Computed values

Cu₄UO₅ [I4/m]
functional: DFT-r2SCAN
remark: doubtful
hole eff. mass (directional harmonic avg.): 2.224 m0